Calculated properties

At the r2SCAN level, Cd1 K1 Rb1 Sn1 (Amm2, orthorhombic) shows a calculated minimum direct energy gap of 0.51 eV and a calculated band gap including spin-orbit coupling of 0.25 eV.